First-principles data

crystal & space group & case & functional & remark & result \\
\hline
cleavage by H3PO4 of the Si–N bond of Si(SiH3)3–NHSiH3, a silicon-rich silicon nitride cluster, in aqueous medium & - & extra explicit H2O: 3, etchant: 1 mol/L, pathway: direct, no adduct & LC-ωPBE-D3(BJ)/SMD//B3LYP-D4 & this method missed its lab check; no saddle was found, so a constrained structure stands in for it & Gibbs energy of the transition state relative to the separated reactants (Si-O forms and Si-N breaks, 25 °C) 52.4 kJ/mol \\
zinc-blende ZnS & F-43m, #216 & gold-for-zinc substitution, global-minimum configuration found for each charge state & HSE06 & the spin is unsure; not checked against measurements & change in formation energy at a hydrostatic volume change of -1.5% (charge +1, Fermi level at the valence band top) 53 meV; change in formation energy at a hydrostatic volume change of +1.5% (charge +1, Fermi level at the valence band top) -52 meV; change in formation energy at -2% biaxial strain in the (001) plane in the most favourable orientation (charge +1, Fermi level at the valence band top) 25 meV; change in formation energy at +2% biaxial strain in the (001) plane in the most favourable orientation (charge +1, Fermi level at the valence band top) -31 meV; change in formation energy at -1% strain under uniaxial stress along [110] in the most favourable orientation (charge +1, Fermi level at the valence band top) 44 meV; change in formation energy at +1% strain under uniaxial stress along [110] in the most favourable orientation (charge +1, Fermi level at the valence band top) -34 meV \\
(101) surface of α-cristobalite SiO2 bearing 2.4 trimethylsiloxy and 2.4 OH groups per square nanometer & - & N atom (in a molecule with no bond to the surface; bonded to 2 C and Zr; one of 3 alike) of intact adsorbed ZrCp(NMe2)3, adsorbed at an areal density of 0.61/nm² & r2SCAN+rVV10 & one of several forms of this termination & shortest bond length N-C 1.44 Å; longest bond length N-C 1.45 Å; bond length N-Zr 2.07 Å; height above the adsorbate-free surface's top heavy atom 2.8 Å \\
Ta(CH3)Cl2F2 + HF → TaCl2F3 + CH4 (gas-phase protonolysis) & - & - & transition-state theory with Eckart tunneling on ωB97M-V//ωB97X-D3(BJ) & this method missed its lab check on rates & log10 of the rate constant in cm³ molecule⁻¹ s⁻¹ (100 °C, high-pressure limit) -16.1; log10 of the rate constant in cm³ molecule⁻¹ s⁻¹ (200 °C, high-pressure limit) -15.6; log10 of the rate constant in cm³ molecule⁻¹ s⁻¹ (300 °C, high-pressure limit) -15.3; log10 of the rate constant in cm³ molecule⁻¹ s⁻¹ (400 °C, high-pressure limit) -15.0 \\
RuCp2 adsorbed on hydroxylated monoclinic ZrO2(001), with 7.5 bridging OH per nm² & - & coverage 0.93 per nm², intact & r2SCAN+rVV10 & not checked against measurements & adsorption energy (negative if bound) -0.73 eV \\
clean GaAs(110) under −1.5% biaxial strain & - & reaction AsH3(g) → AsH2* + H* (dissociative adsorption; AsH2 goes to the Ga atom and H to the As atom) at two bonded surface atoms (bare Ga and bare As), 1.31 nm² surface cell & rev-vdW-DF2//r2SCAN+rVV10 & not checked against measurements & adsorption energy before reaction (negative if bound) -0.50 eV; reaction energy (from the separated reactants to the product) -0.07 eV; reaction energy (from the separated reactants to the product, at the best site found) -0.58 eV \\
2L MoSSe (SMoSe–SeMoS, AbA BcB stacking) & - & εxx = εyy = +2%, atomic planes listed from the bottom, A/B/C for anions and a/b/c for cations & r2SCAN+rVV10 & not checked against measurements & interlayer spacing between the facing atomic planes 3.275 Å; electrostatic potential step (vacuum above minus below) -42.7 mV; interlayer shear mode of rigid layers 17.9 cm-1; interlayer breathing mode of rigid layers 31.1 cm-1; splitting of the top two valence bands at K 48 meV; mean electrostatic potential at the upper layer's atoms minus the lower's -41.0 mV \\
Co & P63/mmc & under a constant hydrostatic tension of 2 GPa, in shear on (0001) along [1-100], other stresses relaxed, stress and strain counted from the hydrostatic state & PBEsol & - & true shear stress (at 1.4% shear strain) 1.54 GPa; true shear stress (at 3.5% shear strain) 3.76 GPa; true shear stress (at 7% shear strain) 6.79 GPa; true shear stress (at 8.8% shear strain) 7.54 GPa; true shear stress (at 9.3% shear strain) 7.61 GPa; true shear stress (at 10.5% shear strain) 7.37 GPa \\
reactant complex (RC) for the ligand-exchange reaction TaH(CH3O)4 + BH3 → TaH2(CH3O)3 + BH2OCH3 in the gas phase & - & multiplicity = 1 & PW6B95-D3(BJ)//ωB97X-D3(BJ) & not checked against measurements & enthalpy at 298 K relative to the separated reactants -171.0 kJ/mol \\
Ge–Si bond cleavage in Ge(SiH3)2(OH)-SiH3 (a cluster model of SiGe) by NH2O⁻ in aqueous solution & - & explicit solvation by 3 further H2O, 1 mol dm⁻³ etchant, by an associative mechanism & PBE0-D3(BJ)/SMD//B3LYP-D4 & this method missed its lab check; the change with temperature is unreliable; ωB97M-V's barriers for Ge and SiGe are far above those from measured etch rates & log10 of the Eyring rate per bond in s⁻¹ (80 °C, 1 mol/L of etchant) -2.4 \\
SrZrO3 (perovskite, 8 f.u.) with Ga-for-Zr substitution (×2) and O vacancy (×1) & - & most favourable arrangement found, vanishing stress tensor, Amm2, pseudocubic setting with a ≤ b ≤ c & r2SCAN+rVV10 & not checked against measurements; the cell is polar, so this may be a frozen ferroelectric's response; includes local shifts around the defects & ionic polarization from formal charges 1.0 μC/cm² \\
amorphous Ga-Zn-O with Ga:Zn = 2:1 & - & O atom (neighbours Zn at 1.83 Å (which has 3 O), Zn at 1.87 Å (4 O), Zn at 1.89 Å (4 O)), undefected host, quenched structure no. 6, broadening width 1 eV, energies corrected to reproduce the experimental peak in ZnO & r2SCAN with half a core hole & such values missed their lab check; a learned potential made the glass & onset of the O K-edge absorption (where the cross-section reaches 0.25 Mb) 531.93 eV; centroid of the O K-edge absorption (over 528 to 548 eV) 539.19 eV; peak energy of the O K-edge absorption (1st of 2 peaks) 535.9 eV; peak energy of the O K-edge absorption (2nd of 2 peaks) 542.0 eV \\
vacant O site near the junction of SiO2 with the (001) surface of Si & - & 5.3 Å from interface 1 on the amorphous SiO2 side & TASK & one site in one model; one charge is only metastable; the same calculation in HSE06 missed its lab check & transition level above valence band of Si (+2/+1) -0.48 eV; transition level above valence band of Si (+2/0) -1.84 eV; transition level above valence band of Si (+1/0) -3.20 eV \\
2H-aluminium nitride & - & pair made of an aluminum vacancy and a sulfur-for-nitrogen substitution, charge -1, spin 1/2, about C1 symmetry, nucleus: N with 4 Al at 1.88 to 1.90 Å, 2.89 Å from the atom with the most spin, the higher in isotropic coupling's size of 2 such & HSE06 & - & net p spin on the atom (in its PAW sphere) 0.028 electrons \\
pristine bixbyite-type Y2O3(111) & - & C atom (in C5H7O2; bonded to 3 H and C; one of 2 alike) of reacted acetylacetone (enol) (split into C5H7O2 (on Y) and H (on O)), adsorbed at an areal density of 0.52/nm² & r2SCAN ΔSCF on r2SCAN+rVV10 geometries & its lab check passed, but had no case like this; other products may be lower & core-level C 1s binding energy (from the vacuum level of the adsorbate-free surface, calibrated to one measured line) 290.40 eV \\
boron nitride & - & recoiling N atom, hexagonal BN structure, atom with 3 B neighbours, 192 atoms at 0 K, lattice from r2SCAN+rVV10, recoil direction [1 -0.27 -0.73 -0.74] (64° from a bond), passing 0.7 Å from the B atom 4.0 Å along the path, one run with a 29.7 eV recoil & r2SCAN molecular dynamics & - & potential energy over the perfect crystal's (at 26.34 fs) 19.01 eV; potential energy over the perfect crystal's (at 40.08 fs) 20.80 eV; potential energy over the perfect crystal's (at 58.44 fs) 21.70 eV; potential energy over the perfect crystal's (at 87.14 fs) 19.41 eV; potential energy over the perfect crystal's (at 130.48 fs) 17.08 eV; potential energy over the perfect crystal's (at 195.22 fs) 15.88 eV \\
Ru(0001) with 0.25 ML of O in hcp hollows, (2×2) & - & gain peak (mostly the C-H stretch of CH bonded to two C and Ru) in the infrared difference spectrum (after less before, reacting groups only, field normal to the surface, 20 cm-1 line width) of the step RuCp2 → C10H9Ru* + H* (RuCp2 dissociates at a C-H bond of a ring), cell area 1.0 nm² & r2SCAN+rVV10 & such values missed their lab check in r2SCAN+rVV10; the product may have lower forms & harmonic wavenumber 3231 cm-1 \\
amorphous In-Ga-O with In:Ga = 1:5 & - & O atom (bonded to 3 Ga; 2.81 Å from the defect) at interstitial H (charge -1; as H on metal; nearest metals Ga at 1.5 Å, In at 2.3 Å, Ga at 2.3 Å, Ga at 3.5 Å and Ga at 3.5 Å) & HSE06 on r2SCAN geometries & such values missed their lab check; a learned potential made the glass; usually not the lowest form at this charge; includes a lasting rearrangement of the glass & quadrupole coupling C_Q of ¹⁷O 6.04 MHz \\
amorphous In-Zn-O with In:Zn = 1:2 & - & O atom (bonded to 2 In and 2 Zn; 2.87 Å from the defect) (the higher in shift of 2 such) at an O vacancy holding one H (charge -1; as H on metal; the missing O was bonded to 2 In and 2 Zn; nearest metals Zn at 1.9 Å, In at 2.1 Å, Zn at 2.4 Å, In at 2.5 Å and Zn at 2.9 Å) & r²SCAN & not checked against measurements; a learned potential made the glass; it may ionize in a larger cell; metals trap two of the electrons, and in HSE06 such forms are almost never as stable as charge +1; includes a lasting rearrangement of the glass; without the cell's charged background, about 0.2 eV higher per unit of positive charge; with the core hole its sign may differ & initial-state O 1s binding-energy shift (relative to its element's mean in the defect-free film) 0.02 eV; initial-state O 1s binding-energy shift (relative to the same atom without the defect) 0.07 eV \\
MgZn3Se4 & P-43m & Ni on Mg's site, an ordered alloy, with the pure elements as reservoirs & HSE06 & a hybrid suits this metal reservoir poorly; not checked against measurements & formation energy with Fermi level in mid gap 1.80 eV; most stable charge with Fermi level in mid gap 0.00 e; formation energy with Fermi level at valence band top (charge 0) 1.80 eV; formation energy with Fermi level at valence band top (charge -1) 3.81 eV \\
amorphous SiOₓ (x = 1.75) containing one interstitial Co atom & - & energetically preferred site of each cell, arithmetic mean over cells & DD-PBE0 on r2SCAN geometries & not checked against measurements; the glass is a bond-switching model; this method may prefer other sites & transition level above valence band (0/-1) 5.71 eV \\
nonpolar orthorhombic Pbcn ZrO2 co-doped with 6.25% Y on the cation sublattice and 3.12% Cl on the anion sublattice & - & zero external stress, random alloy modelled by one Zr30Y2O62Cl2 SQS & r2SCAN+rVV10 & not checked against measurements & energy relative to the polar Pca21 phase 81.6 meV per formula unit \\
hydroxylated m-HfO2(-111) with terminal and bridging OH coverages of 2.3 and 2.3 nm⁻² & - & O atom (in C8H18HfO2; bonded to C and Hf, and to Hf of the surface) of the adsorbed product of the step O-H* + O-Hf(OtBu)3* → (O)2Hf(OtBu)2* + tBuOH (earlier: Hf(OtBu)4 binds at O-H and loses OtBu as tBuOH), adsorbed at an areal density of 0.76/nm² & r2SCAN ΔSCF on r2SCAN+rVV10 geometries & its lab check passed, but had no case like this; the product may have lower forms & core-level O 1s binding energy (from the vacuum level of the adsorbate-free surface, calibrated to one measured line) 535.95 eV; core-level O 1s binding-energy shift (relative to the substrate's own line) 0.74 eV; initial-state part of the O 1s shift (relative to the substrate's own line) 0.19 eV; final-state (screening) part of the O 1s shift (relative to the substrate's own line) 0.55 eV \\
rutile TiO2 with 1 Be for Ti and 2 Sb for Ti in 16 formula units & - & lowest arrangement found, stress-free, space group P1, the ideal rutile cell's axes a ≤ b & PBEsol & not checked against measurements; the rutile cell is partly reconstructed; the rutile cell can't hold a distortion that may lower it & lattice constant a 4.608 Å; lattice constant b 4.654 Å; lattice constant c 2.952 Å; volume per formula unit 31.65 Å³; largest deviation of a cell angle from 90° 0.1 degrees \\